First-principles data

tetragonal TiPd12Sb3 (P4/mmm) by r2SCAN => R at λ = 450 nm 60 %, R at λ = 550 nm 63 %, R at λ = 633 nm 64 %, R at λ = 650 nm 63 %
orthorhombic YPd3Au4 (Immm) by r2SCAN => R at λ = 450 nm 52 %, R at λ = 550 nm 52 %, R at λ = 633 nm 51 %, R at λ = 650 nm 51 %